Computed values

When a (100)-oriented Hf3TiNb2N6 surface (C2/m) (slab thickness = 20.0 Å) is calculated with RPBE (remark: doubtful: it includes the strain energy of another functional's geometry), the E_surf is 1.1 J/m2. When a gallium-on-platinum substitution (Ga_Pt) in Pt3TeSe5 (P31m) (1-in-9 replacement) is calculated with DFT (PBE) (remark: doubtful: it includes the strain energy of another functional's geometry), the substitution energy E_sub is 0.1 eV. We ran DFT-LDA on NiAl (P6/mmm) and found that its density of electronic states g(E) within roughly 0.2 eV on either side of the Fermi level is 0.373 states/eV per atom. We ran WC on a (11-20)-oriented ordered Mg0.5Hg0.5Se surface (P3m1) (slab thickness = 8.5 Å) and found that its E_vac − E_CBM is 4.3 eV.